When the (10-10) surface of LaScO3 in P63/mmc (6.5 Å film) is calculated with PBEsol, the γ_surf is 0.71 J/m2. We ran PBEsol on the (100) surface of tetragonal BaMgGe in #129 (11.6 Å thick) and found that its γ_surf is 0.84 J/m2. We ran PBEsol on the (11-20) surface of rhombohedral ScZnInO4 in #160 (5.1 Å thick) and found that its γ_surf is 1.19 J/m2. When the (010) surface of orthorhombic Al2GaAs3 in #44 (18.3 Å thick) is calculated with SCAN (remark: doubtful: it includes the strain energy of another functional's geometry), the γ_surf is 0.90 J/m2. We ran rSCAN on the (001) surface of rock-salt NaF in Fm-3m (7.0 Å film) (remark: doubtful: it includes the strain energy of another functional's geometry) and found that its γ_surf is 0.38 J/m2. When the (11-20) surface of rhombohedral LaScH4 in #166 (5.5 Å thick) is calculated with PET-OMat-S (machine-learned potential), the γ_surf is 0.74 J/m2. We ran PBEsol on the (110) surface of zinc-blende ZnS (13.3 Å thick) and found that its γ_surf is 0.54 J/m2. We ran PBE on the (10-10) surface of PdAuSn2 in P-3m1 (11.0 Å film) and found that its γ_surf is 0.68 J/m2. When the (100) surface of D023 zirconium trialuminide (6.0 Å thick) is calculated with r²SCAN (remark: doubtful: it includes the strain energy of another functional's geometry), the γ_surf is 1.84 J/m2. We ran PBE on the (100) surface of monoclinic VMoPt4 in #12 (12.6 Å thick) and found that its γ_surf is 2.28 J/m2. We ran PBEsol on the (0001) surface of Au2Cu in P-3m1 (19.8 Å film) and found that its γ_surf is 0.85 J/m2. We ran PBEsol+D3(BJ) on the (010) surface of monoclinic Ag3In2BiO6 in #12 (15.3 Å thick) (remark: doubtful: it includes the strain energy of another functional's geometry) and found that its γ_surf is 1.27 J/m2.